DFT results

Calculations on LiAuMn [I4mm] with LDA yield a net magnetization of 1.34 μ_B/atom.

Calculations on Fe5Ge2 [Ibam] (-2% biaxial strain in the (001) plane) with r2SCAN (remark: doubtful: it relaxed to a cell whose proportions differ from the given one's by over 8%) yield a net magnetization of 1.82 μ_B/atom.

Calculations on Ni₃Au₄Mn₂ [C2/m] with HSE06 yield a net magnetization of 1.32 μ_B/atom.

With HSE06+D3(BJ), we obtain for CoAgCl₃ [Cmc2₁] a net magnetization of 0.60 μ_B/atom.

Calculations on PtPd₄Mn [C2/m] ((001) in-plane biaxial strain of +1%) with r2SCAN yield a net magnetization of 0.00 μ_B/atom.

Calculations on ReAu3Cu [C2/c] (-2% biaxial strain in the (100) plane) with PBEsol yield a net magnetization of 0.23 μ_B/atom.

With HSE06, we obtain for NpRh2Ge2 [I4/mmm] (+0.5% biaxial strain in the (110) plane) a net magnetization of 0.86 μ_B/atom.

With optPBE-vdW, we obtain for WCrO₄ [P1̄] a net magnetization of 0.50 μ_B/atom.

Calculations on VZrHfTe₆ [Cm] (ferromagnetic (110) planes stacked antiferromagnetically) with rVV10 yield a net magnetization of 0.00 μ_B/atom.

With HSE06, we obtain for MoMnO₄ [C2/c] (remark: not the ground state) a net magnetization of 0.83 μ_B/atom.

Calculations on FePO₄ [I4₁/a] (at 6 GPa) with mTASK yield a net magnetization of 0.83 μ_B/atom.

Calculations on Mn6BGe2 [P-62m] (+1% uniaxial strain along [11-20]) with PBEsol yield a net magnetization of 0.79 μ_B/atom.